Sn on Si's site next to a vacancy of O in α-quartz SiO2 (P3221) (charge -1, spin 1/2, about C1 symmetry, nucleus: O with 2 Si at 1.61 to 1.64 Å, 3.66 Å from the atom with the most spin) was studied in HSE06, where its net p spin on the atom (in its PAW sphere) equals 0.012 electrons.

Within HSE06, Au_Hf in baddeleyite-type HfO2 (charge -2, spin 1/2, about C1 symmetry, nucleus: O with 3 Hf at 2.08 to 2.22 Å and 1 Au at 2.09 Å, 2.09 Å from the atom with the most spin) is found to have a net p spin on the atom (in its PAW sphere) of 0.060 electrons.